Q: What does r²SCAN give for the (1 1 1) facet of Cu3Au-type Ag3Au?
A: The specific surface energy is 0.92 J m⁻².

Q: What does r²SCAN give for the (1 -2 0) facet of triclinic Ca17CuMo5ReO36 in P1, triclinic?
A: The specific surface energy is 0.96 J m⁻².

Q: What does r²SCAN give for the (0001) facet of hexagonal Ti2Mo2GeC3 in P63/mmc, hexagonal?
A: The specific surface energy is 1.80 J m⁻².

Q: What does r²SCAN give for the (10-1) surface of Mg6SeS5 in C2/m?
A: The specific surface energy is 0.47 J m⁻².

Q: What does r2SCAN+rVV10 give for the (02-21) surface of Al2Ti3Se8Br2 in R-3m?
A: The specific surface energy is 0.24 J m⁻².

Q: What does r²SCAN give for the (0 1 1) facet of monoclinic Lu12Zr10GeSiO42 in Cm, monoclinic?
A: The specific surface energy is 1.25 J m⁻².

Q: What does r²SCAN give for the (1 0 0) facet of monoclinic HgCd3Nb4O14 in C2, monoclinic?
A: The specific surface energy is 1.28 J m⁻².

Q: What does r²SCAN give for the (1 1 0) facet of orthorhombic Ca2ZnO3 in Cmc21, orthorhombic?
A: The specific surface energy is 0.90 J m⁻².

Task: estimate the r²SCAN result for the (1 7 0) facet of orthorhombic CsRe2O6 in Cmmm, orthorhombic.
Answer: specific surface energy 0.34 J m⁻²

Q: What does r²SCAN give for the (100) surface of Bi2Ti4O11 in C2/m?
A: The specific surface energy is 0.85 J m⁻².

Task: estimate the r2SCAN+rVV10 result for the (0 0 1) facet of tetragonal Ag3SbSe4 in I-42m, tetragonal.
Answer: specific surface energy 0.31 J m⁻²

Task: estimate the r2SCAN+rVV10 result for the (1 -1 1) facet of triclinic Co2ZnGa4Ge in P-1, triclinic (no spin).
Answer: specific surface energy 1.26 J m⁻²